Simulation summary

compound	system	theory	remark	result
the gas-phase dissociative electron attachment e⁻ + InMe3(C2H4) → InMe3⁻ + C2H4	-	CCSD(T)//ωB97X-D3(BJ)	not checked against measurements	thermochemical onset at 0 K 0.00 eV
SiH2Cl2 adsorbate on the clean (111) surface of iridium	coverage 0.98 per nm², reacted: split into SiCl2 (on Ir) and 2 × H (on Ir), 2 Si-H bonds opened	r2SCAN+rVV10	this method missed its lab check	reactive adsorption energy relative to the gas-phase molecule (negative = exothermic) -3.19 eV
amorphous SiO2 with an OH coverage of 4.1 nm⁻²	etch step (*O)3SiF + H2O(g) → (*O)2SiF(OH) + *OH (H2O breaking the Si-O back bond), 1.45 nm² cell, Si site starting with one 1.58 Å bond to F and 1.60, 1.61 and 1.64 Å bonds to O	transition-state theory on ωB97M-V//r2SCAN+rVV10 with a CCSD(T) cluster correction	r2SCAN+rVV10 missed its lab check on barriers; a higher saddle may lie on the way; one patch of a glass that a learned potential made; one site of one small amorphous model; the reference surface relaxed to a lower form; the surface is metastable, as it has a lower form	log10 of the reaction rate per free site (s⁻¹) from the gas at 1 Torr and 25 °C -13.8; log10 of the reaction rate per free site (s⁻¹) from the gas at 1 Torr and 250 °C -7.3; log10 of the reaction rate per free site (s⁻¹) from the gas at 1 Torr and 600 °C -3.8; log10 k (k in s⁻¹) at 25 °C, starting from the adsorbed state -12.2; log10 k (k in s⁻¹) at 250 °C, starting from the adsorbed state -1.9; log10 k (k in s⁻¹) at 600 °C, starting from the adsorbed state 3.6
amorphous HfO2 with 6.7 OH groups/nm²	surface Hf atom (bonded to 7 O, and to O of the adsorbate; 3.3 Å below the adsorbate-free surface's top heavy atom) beside reacted MeSO3H (split into CH3O3S (on Hf) and H (on O)), at a coverage of 0.84/nm²	PBEsol ΔSCF on r2SCAN+rVV10 geometries	its lab check passed, but had no case like this; one small patch, and a learned potential made the glass; its calibration, in a metal, may not carry over; other products may be lower; less sure for a transition metal in a compound	BE(Hf 4f7/2) relative to E_vac of the surface prior to adsorption (single-line experimental calibration) 20.56 eV